Calculated properties

Compound & Space group & Case & Theory & Remark & Result \\
\hline
rhombohedral GeSiCSn & R3m & Ge$_\text{Si}$ (q = 0) defect, biaxial ε$_{∥}$ = -2%, (0001) plane in the ordered lattice's basis, cell size 28 atoms & GGA-PBE & - & density of states within about 0.4 eV of the Fermi level 0.077 states/eV per atom \\
rhombohedral Zr$_{4}$CN$_{3}$ & R-3m & - & r2SCAN+rVV10 & - & density of states within about 0.4 eV of the Fermi level 0.263 states/eV per atom \\
Pt & Fm-3m & Au substituting for Pt, 1 in 27 & revPBE & doubtful & density of states within about 0.4 eV of the Fermi level 1.508 states/eV per atom \\
trigonal AuAg$_{5}$ intermetallic & P-3m1 & Va$_\text{Ag}$ (q = 0) defect (site 2 of 3), 24-atom supercell & GGA-PBE & doubtful & density of states within about 0.4 eV of the Fermi level 0.258 states/eV per atom \\
orthorhombic ordered Zr$_{0.25}$Ti$_{0.75}$Si$_{2}$ & Amm2 & Zr$_\text{Ti}$ (q = 0) defect (site 1 of 2), 36-atom supercell & GGA-PBE & - & density of states within about 0.4 eV of the Fermi level 0.286 states/eV per atom \\
trigonal Ti$_{3}$CN$_{2}$ & P-3m1 & - & TPSS & - & density of states within about 0.4 eV of the Fermi level 0.371 states/eV per atom \\
ZrPbH3 & Cmcm & - & GGA-PBE & - & density of states within about 0.4 eV of the Fermi level 0.223 states/eV per atom \\
TaMo$_{3}$Se$_{8}$ (tantalum molybdenum selenide) & - & Sb$_\text{Mo}$ defect (site 2 of 3) in a sheet, 1 out of 9 & r²SCAN & - & density of states within about 0.4 eV of the Fermi level 0.301 states/eV per atom \\
beta-MnO$_{2}$ & P4$_{2}$/mnm & O$_\text{i}$ (q = 0) defect, 24-atom supercell & r2SCAN+rVV10 & - & density of states within about 0.4 eV of the Fermi level 0.072 states/eV per atom; net spin moment of the cell 0.000 μB; largest spin moment on one atom 2.368 μB \\
NiAs-type AuSn & - & Bi$_\text{Sn}$ defect, 1 out of 16 & GGA-PBEsol & doubtful & density of states within about 0.4 eV of the Fermi level 0.334 states/eV per atom \\
trigonal NbSi$_{2}$ (niobium silicide) & P3$_{2}$12 & Va$_\text{Si}$ (q = 0) defect, 27-atom supercell & r²SCAN & doubtful: the average over energy may be far from the value at the Fermi level itself, and can even change the other way & density of states within about 0.4 eV of the Fermi level 0.323 states/eV per atom \\
trigonal TaSn$_{2}$Se$_{6}$ (tantalum tin selenide) & P-3m1 & Sc$_\text{Sn}$ defect, 1 out of 8 & PBE+D3(BJ) & - & density of states within about 0.4 eV of the Fermi level 0.330 states/eV per atom \\
rhombohedral Hf$_{6}$ZrC$_{4}$N$_{3}$ & R3m & B$_\text{C}$ defect (site 1 of 4), 25% B-doped & GGA-PBE & - & density of states within about 0.4 eV of the Fermi level 0.247 states/eV per atom \\
trigonal SnSi$_{3}$C$_{2}$Ge$_{2}$ & P3m1 & Ge$_\text{Sn}$ (q = 0) defect, 32-atom supercell & PW91 & doubtful & density of states within about 0.4 eV of the Fermi level 0.111 states/eV per atom \\
triclinic ordered Hf$_{0.75}$Ti$_{0.25}$C & P-1 & Nb$_\text{Hf}$ defect (site 2 of 2), 1 out of 12 & r²SCAN & - & density of states within about 0.4 eV of the Fermi level 0.144 states/eV per atom \\
orthorhombic NbW$_{3}$S$_{8}$ (niobium tungsten sulfide) & Pmm2 & - & PBE+D3(BJ) & - & density of states within about 0.4 eV of the Fermi level 0.228 states/eV per atom \\
tetragonal PtNiSi$_{2}$ (platinum nickel silicide) & P4mm & Pb$_\text{Pt}$ defect, 12.5% Pb-doped & r²SCAN & - & density of states within about 0.4 eV of the Fermi level 0.374 states/eV per atom \\
trigonal TiVS$_{4}$ (titanium vanadium sulfide) & P-3m1 & (0001) biaxial strain, ε$_{∥}$ = -2.4% & PBE+D3(BJ) & - & density of states within about 0.4 eV of the Fermi level 0.459 states/eV per atom \\
orthorhombic CoNi$_{3}$Si$_{8}$ (cobalt nickel silicide) & Cmmm & As$_\text{Si}$ defect (next to 2 Co, 2 Ni and 6 Si), 12.5% As-doped & LDA & - & density of states within about 0.4 eV of the Fermi level 0.283 states/eV per atom \\
HfZr2TiN4 & R3m & - & GGA-PBE & - & density of states within about 0.4 eV of the Fermi level 0.338 states/eV per atom \\
triclinic ordered Ge$_{0.5}$Si$_{4.5}$C & P1 & - & optB88-vdW & - & density of states within about 0.4 eV of the Fermi level 0.101 states/eV per atom \\
trigonal TaMoS$_{2}$Se$_{2}$ & P3m1 & Cl$_\text{S}$ defect (next to 3 Mo), doped at 1 in 8, biaxially strained by -1.5% in the (0001) plane & rev-vdW-DF2 & - & density of states within about 0.4 eV of the Fermi level 0.426 states/eV per atom \\
monoclinic Pt$_{3}$PdGeSi$_{3}$ & Pm & Sb$_\text{Si}$ defect (next to 1 Pd, 5 Pt and 2 Si), 1 out of 12 & GGA-PBEsol & - & density of states within about 0.4 eV of the Fermi level 0.276 states/eV per atom \\
orthorhombic Ti$_{8}$C$_{3}$N & C222 & - & GGA-PBEsol & - & density of states within about 0.4 eV of the Fermi level 0.667 states/eV per atom; energy of mixing from Ti2N and Ti2C in the I41/amd structure -5.247 meV/atom \\
Hf2InC MAX phase & P63/mmc & - & r²SCAN & - & density of states within about 0.4 eV of the Fermi level 0.253 states/eV per atom \\
VCrO$_{2}$Br$_{2}$ & - & isolated sheet & PBE+rVV10L+U & doubtful: the run may have ended in a false, metastable or unconverged electronic or spin state & density of states within about 0.4 eV of the Fermi level 0.352 states/eV per atom; spin polarisation near the Fermi level 100 % \\
tetragonal ZrN (zirconium nitride) & I4/mmm & C$_\text{N}$ defect, biaxial ε$_{∥}$ = -0.75% on (001), 6.25% C & LDA & - & density of states within about 0.4 eV of the Fermi level 0.311 states/eV per atom \\
Pd2Si & P-62m & Al substituting for Si (site 2 of 2), 16.7% Al & rev-vdW-DF2 & - & density of states within about 0.4 eV of the Fermi level 0.296 states/eV per atom \\
rhombohedral Zr$_{2}$CN & R-3m & S$_\text{N}$ defect, 1 out of 7 & LDA & - & density of states within about 0.4 eV of the Fermi level 0.263 states/eV per atom \\
tetragonal Ag$_{2}$Sb$_{2}$TeSe$_{3}$ & I4/mmm & - & LDA & - & density of states within about 0.4 eV of the Fermi level 0.414 states/eV per atom \\
fcc Au & - & H$_\text{i}$ (q = 0) defect, 27-atom supercell & r²SCAN & doubtful: the k-mesh, or the interpolation on it, may be too coarse & density of states within about 0.4 eV of the Fermi level 0.268 states/eV per atom \\
D022-TiGa3 & I4/mmm & neutral H interstitial, 36-atom cell & GGA-PBEsol & - & density of states within about 0.4 eV of the Fermi level 0.339 states/eV per atom \\